Simulation summary

crystal	system	functional	remark	Zn 2p3/2 relative binding energy (substrate line set to zero) [eV]
bare zinc-blende ZnS(110)	surface Zn atom (bonded to 3 S, and to S of the adsorbate; 0.2 Å below the adsorbate-free surface's top heavy atom) beside intact adsorbed EtSH, coverage 0.82 per nm²	HSE06 ΔSCF on r2SCAN+rVV10 geometries	its lab check passed, but had no case like this	-0.13
pristine wurtzite ZnO(10-10)	surface Zn atom (bonded to 3 O, and to O of the adsorbate; level with the adsorbate-free surface's top heavy atom) beside the adsorbed product of the step AlMe2(OiPr) → AlMe(OiPr)* + Me*, coverage 0.75 per nm²	HSE06 ΔSCF on r2SCAN+rVV10 geometries	its lab check passed, but had no case like this; the product may have lower forms	0.12